Simulation summary

compound  space group  method  remark  formation energy relative to the convex hull [meV/atom]  mass density [g/cm3]  formation energy per atom including spin-orbit coupling [eV/atom]
Na3La2NdTe6  C2/m  r2SCAN+rVV10  4f levels left out  0.0  5.16  -1.610